Simulation summary

crystal  space group  theory  remark  net magnetic moment μ [μB per atom]
LaNi$_4$CuSb$_3$  Cmcm  r2SCAN  -  0.00
Be2(CO3)Br2  P321  r²SCAN+rVV10  -  0.00
VMoNi4  Pmmm  r2SCAN  -  0.00
P$_4$TeS$_4$  P$\bar{1}$  r²SCAN+D4  -  0.00
monoclinic zirconium dioxide  P2$_1$/c  r²SCANh  -  0.00
CeU$_2$O$_6$  P$\bar{3}$m1  r²SCAN+U  the magnetic order is undecided  0.44
ScCrF$_5$  P$\bar{1}$  r²SCAN+U+rVV10  the magnetic order is undecided  0.00
Lu4O5S  C2/m  r2SCAN  -  0.00